Computed values

Mg3Zn4O7 (space group R3m) (R3m order with 43% unlike pairs) was studied in DFT (PBE), where its V/N equals 12.3 Å^3/atom.
Within revPBE, TiW (space group Cmmm) (-1% biaxial strain in the (001) plane) is found to have a V/N of 16.3 Å^3/atom.
Re2MoO9 (space group Cmmm) was studied in RPBE (remark: doubtful), where its average DOS within approximately ±0.4 eV of the Fermi level equals 0.302 states/eV per atom.
alpha-alane (aluminum hydride) (uniaxial strain ε = -1% along [0001]) was studied in PET-OMAD-S (machine-learned potential), where its strain energy Es equals 0.132 meV/atom and its σ (uniaxial, tension positive) equals -0.650 GPa.
A 2D slab of ZrSnS4 (+1% in-plane uniaxial strain perpendicular to the shortest lattice vector) was studied in DFT (PBE), where its min. optical phonon freq. at Γ (imag. as negative) equals 27.93 cm⁻¹.
CuAu-ordered Ga0.5Al0.5N (uniaxial strain ε = -1% along [001]) was studied in DFT (r2SCAN), where its V/N equals 10.9 Å^3/atom.
Nb2W3 (space group No. 69) (ε_biax = +1.5% in the (001) plane) was studied in DFT (PBEsol), where its average DOS within approximately ±0.2 eV of the Fermi level equals 0.530 states/eV per atom, its strain energy Es equals 8.033 meV/atom and its average in-plane stress (tensile positive) equals 5.422 GPa.
rock salt hafnium nitride (space group No. 225) (at 5 GPa) was studied in DFT (LDA), where its average DOS within approximately ±0.2 eV of the Fermi level equals 0.289 states/eV per atom and its Fermi velocity averaged over the Fermi surface equals 11.36 10⁵ m/s.
Within DFT (r2SCAN), Ga2AlAs2Sb (space group No. 44) (uniaxial strain ε = +2.25% along [100]) is found to have a computed electronic band gap of 0.74 eV.
HfMo3N4 (space group No. 164) was studied in PW91, where its average DOS within approximately ±0.2 eV of the Fermi level equals 0.366 states/eV per atom.
Within DFT (PBEsol), ordered NbAs0.25P0.75 (space group No. 5) is found to have an average DOS within approximately ±0.2 eV of the Fermi level of 0.116 states/eV per atom.
TaWCN (space group No. 25) (uniaxial strain ε = +3% along [001]) was studied in rev-vdW-DF2, where its V/N equals 10.8 Å^3/atom.